First-principles data

According to r²SCAN+rVV10, a surface Ti atom (bonded to 10 Ti, and to C, O and Co of the adsorbate; 0.3 Å below the adsorbate-free surface's top heavy atom) beside the adsorbed product of the step CoCp(CO)2 → Co(C5H5)(CO)* + CO* on Ti(0001) (clean surface) (at a coverage of 0.84/nm²) (remark: the product may have lower forms) has a minimum bond distance r_min(Ti–Ti) of 2.63 Å, a longest Ti–Ti bond of 3.63 Å, a length of the Ti-C bond to the adsorbed species of 2.12 Å, a length of the Ti-O bond to the adsorbed species of 2.19 Å and a length of the Ti-Co bond to the adsorbed species of 2.50 Å. At the DFT (r2SCAN) level, an O atom (bonded to 3 Ga; to 3 Ga and 1 Zn without the defect; 3.37 Å from the defect) at interstitial H (charge -1; as a hydroxyl; nearest metals Zn at 2.2 Å, Zn at 2.3 Å, Ga at 2.4 Å, Ga at 2.5 Å and Zn at 2.6 Å) in amorphous Ga-Zn-O with Ga:Zn = 1:1 (remark: not checked against measurements; a learned potential made the glass; metals trap two of the electrons; includes a lasting rearrangement of the glass; without the cell's charged background, about 0.2 eV higher per unit of positive charge; with the core hole its sign may differ) shows a ΔEB(O 1s, initial state) with respect to the pristine-film O average of -0.16 eV and an initial-state chemical shift of the O 1s XPS binding energy from the same atom's defect-free value of -0.01 eV. At the r²SCAN+rVV10 level, a restructured bare (001) surface of monoclinic ZrO2 following exchange of 2.8 oxygen atoms per nm² for 2 Cl apiece (1.07 nm² surface cell) (remark: a rebuilt layer, which a real surface needn't reach) shows an E_VBM − E_vac for the upper half of the slab of -8.09 eV and a LUMO energy of the top half of the slab with respect to the vacuum level of -3.94 eV. At the r²SCAN+rVV10 level, AlN, layered hexagonal, buckling suppressed by constraint, cation-site dopants Mg (37.5%) and Mo (12.5%) (zero stress, one Al24Mg18Mo6N48 special quasirandom structure (SQS)) shows an effective coordination number of Al of 4.3, an average first-shell bond length of Al of 1.944 Å, an effective coordination number of Mg of 4.6, an average first-shell bond length of Mg of 2.090 Å, an effective coordination number of Mo of 4.3 and an average first-shell bond length of Mo of 1.940 Å. According to HISS + transition-state theory with a kT/h prefactor, an N vacancy near the interface of Al2O3 on GaN(0001) (6.1 Å into the GaN from interface 2, the N face, (000-1), of GaN against Al2O3, total charge +2, reaction: H in the N vacancy → the vacancy + H on a nearby anion) (remark: one path at one site in one model; not checked against measurements) has a log10 kf (kf in s⁻¹, ZPE-corrected) at 125 °C of -20.8 and a log10 kf (kf in s⁻¹, ZPE-corrected) at 400 °C of -6.8. According to B3LYP-D4/C-PCM, the first transition state for Sc-O bond cleavage by F⁻ in the Sc2O3 cluster model Sc(OH)2(H2O)-OSc(OH)2(H2O) in water (3 further explicit waters, etchant at 1 mol/L, a path on which the metal first binds the new group; at this point: Sc-F forms) has a magnitude of the imaginary vibrational frequency of 114 cm-1 and an angle θ between the incipient bond and the bond to the leaving group (LG) of 77 °. According to hybrid DFT (HSE06), a regular Si-Si bond with added OH near the interface of Si4O5N2 on Si(001) (in the silicon, 1.0 Å away from interface 1) (remark: one site in one model; a lower structure may be missing; not checked against measurements) has a passivation reaction energy (negative if exothermic) exchanging atoms with O2 molecules and H2 molecules at a Fermi level at mid-gap of Si of -3.45 eV and an energy of passivation by H2O with elimination of 1/2 H2 (EF midway between the Si VBM and CBM, negative if exothermic) of -0.83 eV. At the DFT (r2SCAN) level, interstitial Ar in Ti5Si3 in P63/mcm (most stable site, Ar next to 6 Ti) shows an Ar vibrational energy ħω (lowest of three modes, frozen host lattice) of 25 meV, an intermediate ħω of the three localized Ar modes in a rigid host lattice of 25 meV and a highest Ar vibrational frequency ħω in the rigid-lattice approximation of 26 meV. According to hybrid DFT (HSE06), a Cd–Cd defect pair (Cd_Ga–Cd_Ga) in gallium(III) phosphide (GaP) (charge -1, spin 1/2, about C2v symmetry, nucleus: Ga with 4 P at 2.33 to 2.37 Å, 4.48 Å from the atom with the most spin, mean of 4 alike) (remark: the isotropic part lacks core polarization) has a smallest-magnitude principal value of the ⁶⁹Ga hyperfine tensor of -19.9 MHz, a ⁶⁹Ga principal hyperfine coupling constant (second largest in magnitude) of -20.4 MHz and a ⁶⁹Ga principal hyperfine coupling constant (largest in magnitude) of -21.7 MHz. At the r²SCAN+rVV10 level, CH4 adsorbed on the clean Nb(110) surface (0.81 intact molecules per nm²) shows a closest-contact distance between adsorbate H and surface Nb atoms not bonded to each other of 2.73 Å and a largest change in C-H bond length on adsorption of 0.010 Å. According to HSE06 on r²SCAN geometries, the nearest metal to an H on metal at interstitial H (charge -1) in a-InGaZnO4 model prepared by cooling at 3 K/ps (remark: such values missed their lab check, which had only other elements; a learned potential made the glass; most sites include a lasting rearrangement of the glass; most sites probably have a lower form) has a mean absolute ¹¹⁵In NQCC (C_Q) for 8 sites occupied by In of 307 MHz, a min. absolute ¹¹⁵In QCC (C_Q, 8 In sites) of 107 MHz, a maximum magnitude of the ¹¹⁵In quadrupolar coupling constant C_Q over 8 In sites of 491 MHz, a 1σ width of the distribution of indium-115 quadrupolar coupling (C_Q) magnitudes over 8 In sites of 133 MHz, a mean ¹¹⁵In abs(C_Q), 3 sites bonded to 4 O and 1 H of 288 MHz and a mean ¹¹⁵In abs(C_Q), 4 sites bonded to 5 O and 1 H of 277 MHz. According to r²SCAN ΔSCF on r²SCAN+rVV10 geometries, an N atom (bonded to H and 2 C, and to Si of the surface) of intact adsorbed HNMe2 on clean Si0.5Ge0.5(100)-p(2×2) with buckled dimers (at a coverage of 0.82/nm²) (remark: one random arrangement of the alloy) has an EB(N 1s) (adsorbate-free surface E_vac = 0, calibrated to one experimental line) of 406.18 eV. According to DFT (r2SCAN), Si-on-Ga substitutional defect near the amorphous Al2O3/amorphous InGa3Zn2O8 heterointerface (0.3 Å into the amorphous InGa3Zn2O8 from interface 1, at a site bonded to 4 O, Fermi level at the VBM of amorphous InGa3Zn2O8, against Si and α-Ga) (remark: one site in one model; not checked against measurements) has a formation energy, charge state +1 of -4.07 eV. At the PBE0-D3(BJ)/SMD//B3LYP-D4 level, the aqueous cleavage of the Ge-O bond of GeH2(GeH3)-OH (a cluster model of germanium) by acid hydrolysis with H3O⁺ (3 additional explicit water molecules, 1 M etchant, associative mechanism) (remark: this method missed its lab check; rough, as its top isn't a saddle) shows a Gibbs energy of activation at 25 °C taken as the largest increase from the reactants or any preceding minimum of 28.1 kJ/mol and a log10 of the Eyring rate constant per bond (s⁻¹) at 25 °C and 1 M etchant of 7.9. According to rev-vdW-DF2, Al(CH2CHCH2)(CH3)2 adspecies on the Al termination of NiAl(100) has an adsorption-induced change in zero-point energy of -0.03 eV, a net Bader charge of the adsorbate of -1.65 e, a ΔΦ (after minus before adsorption) at one adsorbate per 1.0 nm² of 0.06 eV and a largest harmonic frequency of the adsorbed species of 2996 cm-1. According to rev-vdW-DF2, atomic O on the TiN(100) surface (O coverage 1.4 atoms/nm², lowest-energy site) has a lowest of the three vibrational frequencies of O (host atoms fixed) of 160 cm-1, a median of the three oxygen vibration frequencies in the rigid-lattice approximation of 171 cm-1 and a highest of three vibrational eigenfrequencies with only the O atom free to move of 837 cm-1. At the RPBE//r²SCAN+rVV10 level, the reaction O-WCl4* + H2O → O-WCl3(OH)* + HCl (co-reactant's ligand exchange; following O-H* + WCl5 → O-WCl4* + HCl; the grafted W is bonded to one O of the surface) on hydroxylated α-Al2O3(0001), with 15.3 bridging OH per nm² (1.37 nm² cell) (remark: not checked against measurements) shows an E_ads before reaction (negative = bound) of -0.25 eV, an energy of the separated products relative to the separated reactants of 0.21 eV, a reaction energy ΔE, separated reactants → separated products, at the most favorable site found of 0.64 eV, an energy of reaction from isolated reactants to adsorbed products, before any product desorbs of 0.03 eV and a desorption energy of the gaseous product of 0.19 eV. At the rev-vdW-DF2//r²SCAN+rVV10 level, the removal of one surface atom as Si(g) on 4H-SiC(000-1) slab whose top C atoms each carry one H (0.98 nm² surface cell) (remark: not checked against measurements; an upper bound; on the hexagonally stacked one of this polytype's two terraces) shows an E_removal (easiest site found, any ligands from the surface) of 12.36 eV. According to harmonic transition-state theory on optB88-vdW//rev-vdW-DF2, MoF6* → MoF5* + F* on Mo(321) precovered with 10.8 O/nm² (surface cell area 1.11 nm²) (remark: the same calculation in rev-vdW-DF2 missed its lab check on clean surfaces' barriers; the layer rearranges into a higher form than its reference, and a lower one may exist; may be too fast, as any rise to the separated fragments isn't counted; further bonds break past the saddle) has a log10 of the reactive sticking probability at 300 °C, assuming no blocking by the layer of 0.0. According to hybrid DFT (HSE06), As on Si's site next to Sn on Si's site in alpha-quartz SiO2 in P3221 (charge 0, spin 1/2, about C1 symmetry, nucleus: Sn with 4 O at 1.90 to 1.93 Å, part of the defect, 3.25 Å from the atom with the most spin) (remark: this charge is never the stable one; the isotropic part lacks core polarization) has an A(¹¹⁹Sn) principal value (smallest in magnitude) of -28.5 MHz, a principal ¹¹⁹Sn hyperfine coupling constant of intermediate magnitude of -30.0 MHz and a principal ¹¹⁹Sn hyperfine coupling constant of largest magnitude of -32.8 MHz. According to ωB97X-D3(BJ), Br + Al(CH3)3 → HBr + Al(CH2)(CH3)2 (abstraction, gas phase) has a Hirshfeld charge of Al in the first product of 0.56 e, a distance between the newly bonded Br and H atoms in the second product of 1.42 Å, a Mayer bond order (MBO) of the newly formed Br–H bond in the second product of 0.99 and a Hirshfeld (stockholder) charge on the second product's Br atom of -0.10 e. According to binary-encounter-Bethe (BEB) theory on G0W0 levels//ωB97X-D3(BJ), gaseous IrClBr2 (name: dibromochloroiridium) (remark: not checked against measurements) has a total electron impact ionisation cross-section at 10 eV of 0.106 Å², a total electron impact ionisation cross-section at 12 eV of 1.01 Å², a total electron impact ionisation cross-section at 15 eV of 3.77 Å², a total electron impact ionisation cross-section at 20 eV of 8.30 Å², a total electron impact ionisation cross-section at 30 eV of 13.8 Å² and a total electron impact ionisation cross-section at 50 eV of 17.6 Å². According to HSE06 ΔSCF on r²SCAN geometries, a Zn atom (with a share of the trapped electrons; neighbours O at 2.01, 2.04 and 2.05 Å; nearest metal Ga at 2.46 Å; 1.75 Å from the defect) at an O vacancy holding one H (charge -1; as H on metal; the missing O was bonded to 1 Ga and 3 Zn; nearest metals Ga at 1.6 Å, Zn at 1.7 Å, Zn at 2.1 Å, Zn at 2.2 Å and Zn at 3.0 Å) in amorphous Ga-Zn-O with Ga:Zn = 1:5 (remark: not checked against measurements; a learned potential made the glass; it may ionize in a larger cell; metals trap two of the electrons, and in HSE06 such forms are almost never as stable as charge +1; without the cell's charged background, about 0.2 eV higher per unit of positive charge) has a Zn 2p core-level binding energy shift relative to the Zn average in the defect-free film of -0.51 eV. At the RPBE on r²SCAN geometries level, one impact of a neutral 25 eV Cl atom on bare silicon (100) with p(2×2) dimer buckling (0 K slab, normal-incidence trajectory whose line lies 1.79 Å from one Si at the top and 0.84 Å from another Si 1.4 Å under the top, taken at the projectile's force maximum) (remark: not checked against measurements; one trajectory, not a mean) shows a potential energy V (zero for the slab at rest with the projectile far away) of 5.91 eV.